Calculated properties

Crystal, Space group, System, Method, Result
Sr2As2O7, "P-1, No. 2", -, HSE06, computed bandgap 5.4 eV
MgPdZn2, Fm-3m, -, r2SCAN, mean atomic volume 15 Å³ per atom
Ca6Pt5, C2/m, (20-1) surface, r2SCAN, surface energy γ 0.8 J m⁻²
CdHg2Te3, "Cc, No. 9", Ag interstitial (Ag_i), "the study of a defect (r2SCAN+rVV10, against HSE06's band edges)", "defect formation energy E_f (EF at midgap, most favorable chemical potentials) 0.37 eV; energy to form the interstitial from its elemental reservoir at a mid-gap Fermi level 0.37 eV"
Cd3MgTe4, "P-4m2, No. 115", -, r2SCAN+rVV10, total magnetic moment per atom 0.0 μ_B/atom
InSc23Ba24O60, "Pm, No. 6", -, r2SCAN, mean atomic volume 16 Å³ per atom
AuSi15B8P8, C2, -, r2SCAN, total magnetic moment per atom 0.0 μ_B/atom
La24ScGa7O48, Cm, -, r2SCANh, density 6.09 g/cm^3; energy relative to the most stable decomposition products 9 meV per atom
W3Ti, "Fm-3m, No. 225", Cu interstitial (Cu_i), r2SCAN, change in cell volume induced by one extra copper atom 19.6 Å3; net cell magnetic moment change ΔM for one added Cu atom 0.00 μ_B
InSbS4, "P2/m, No. 10", -, HSE06, computed bandgap 1.0 eV
BaGeS3, "P21/c, No. 14", -, r2SCAN+rVV10, total magnetic moment per atom 0.0 μ_B/atom
Ga2MgGeN4, "I-42m, No. 121", -, HSE06, computed direct gap Eg^dir 3.45 eV; computed E_gap with SO coupling 3.44 eV; density 5.27 g/cm^3; energy relative to the most stable decomposition products 26 meV per atom
(001) RuTi2 surface, "I4/mmm, No. 139", -, r2SCAN, surface energy γ 2.1 J m⁻²
(301) Ir8Fe surface, "I4/mmm, No. 139", slab: large, r2SCAN, ΔE_O* (r2SCAN) 0.29 eV
SnZn2S4, "I-42m, No. 121", -, DD-RSH-CAM with spin-orbit coupling, computed bandgap 3.4 eV
Zn2TeS, Pna21, -, r2SCAN+rVV10, bulk elastic modulus 64 GPa
MgBa2As2, "Ibam, No. 72", -, r2SCAN, formation enthalpy -1.3 eV per atom
SnGe7F32, "I-43m, No. 217", -, optB86b-vdW, total magnetic moment per atom 0.0 μ_B/atom
monoclinic WCdSr2O6, -, -, r2SCAN, ε_elec from r2SCAN 4.34
Ti6Ni7Al16, Fm-3m, "(100) surface, no spin", r2SCAN, surface energy γ 2.1 J m⁻²
Nb2MnFe3, P63/mmc, -, PBEsol, density 9.07 g/cm^3; energy relative to the most stable decomposition products -1 meV per atom; total DOS at the Fermi energy 1.02 per eV per atom
Ru2CaSrO6, "Pmc21, No. 26", neutral O vacancy (V_O), r2SCAN, net magnetic moment of the vacancy supercell relative to the pristine supercell 0.00 μ_B
(310) V4Mn3GdO12 surface, "Im-3, No. 204", -, r2SCAN+rVV10, surface energy γ 1.7 J m⁻²
perovskite InBiO3, "Pna21, No. 33", -, r2SCANh, computed direct gap Eg^dir 4.33 eV; computed E_gap with SO coupling 3.78 eV; density 8.79 g/cm^3; energy relative to the most stable decomposition products 34 meV per atom